Computed values

compound & space group & system & functional & remark & result \\
\hline
TlTaSe$_3$ & Pnma & - & HISS & - & calculated smallest direct gap 1.154 eV \\
ZrCoSi & Pnma & Ti-for-Zr substitution, substituted fraction x = 1/8 & DFT (PBEsol) & - & density of states N(E) averaged over approximately E$_F$ ± 0.4 eV 0.717 states/eV per atom \\
LaY$_2$ScIn$_4$ & R$\bar{3}$m & neutral vacant Sc site, 32-atom cell, μ$_i$ = μ$_i$(pure element) & DFT (r2SCAN) & - & energy of formation 1.23 eV \\
BaNi$_4$O$_8$ & R$\bar{3}$m & B-for-O substitution (site 1 of 2), substituted fraction x = 1/16 & DFT (PBEsol) & doubtful: a label or description may not fit the structure that was computed & substitutional energy 0.10 eV \\
Ti2VO6 & P42/mnm & neutral Ti vacancy, 36-atom cell & PBEsol+DMFT & - & largest long-lived d-shell local moment in the paramagnetic state 0.027 μB; largest unscreened (instantaneous) d-shell local moment 1.457 μB \\
ZrCu$_2$Ga(10$\bar{1}$0) surface & P6$_3$/mmc & slab thickness = 7.2 Å & SG4 & doubtful: it includes the strain energy of another functional's geometry & surface energy per unit area 2.29 J m-2 \\
Sc$_3$In$_3$Al$_2$N$_8$ & P3m1 & neutral vacant Sc site, 32-atom cell, μ$_i$ = μ$_i$(pure element) & hybrid DFT (HSE06) & doubtful: it includes the strain energy of another functional's geometry & energy of formation 9.81 eV \\
BaCa$_4$Pd$_5$ & P4/mmm & Pt-for-Pd substitution (13-fold site), substituted fraction x = 1/20 & DFT (r2SCAN) & - & density of states N(E) averaged over approximately E$_F$ ± 0.4 eV 0.328 states/eV per atom \\